Simulation summary

BaSr₅O₆ (barium strontium oxide) (No. 12), (1 3 1)-oriented surface, top layer BaSr₅O₆, then BaSr₅O₆, from the bulk band edges
functional: HSE06 hybrid DFT
E_vac − E_CBM: 0.0 eV

monoclinic Y₂MoO₆, (0 1 0)-oriented surface, top layer 2 O, then 2 O, 2 O and Y, from the bulk band edges
functional: HSE06 hybrid DFT
E_vac − E_CBM: 4.4 eV

In₃PS₃ (No. 31), (0 1 0)-oriented surface, top layer InS, then S, InS and InP, from the bulk band edges
functional: r2SCAN+rVV10
E_vac − E_CBM: 5.4 eV

ScAlTeO₆ (No. 163), (101̄1)-oriented surface, top layer half a plane of ScO₂, then Al, from the bulk band edges
functional: HSE06 hybrid DFT
E_vac − E_CBM: 2.6 eV

ordered MgSe₀.₇₅S₀.₂₅ (No. 31), (1 1 0)-oriented surface, top layer MgS, then MgSe, from the bulk band edges
functional: r2SCAN+rVV10
E_vac − E_CBM: 3.0 eV

Ba₂Zn₃As₂O₂ (No. 139), (1 0 5)-oriented surface, top layer half a plane of O, then Zn, from the bulk band edges
functional: r2SCAN meta-GGA
E_vac − E_CBM: 2.9 eV

Th₂N₂Te (No. 139), (0 0 1)-oriented surface, top layer half a plane of Te, then Th, from the bulk band edges
functional: HSE06 hybrid DFT
E_vac − E_CBM: 3.8 eV

Cu₂HgSiSeS₃ (No. 8), (1 1 0)-oriented surface, top layer half a plane of Hg, then S, from the bulk band edges
functional: r2SCAN meta-GGA
E_vac − E_CBM: 4.5 eV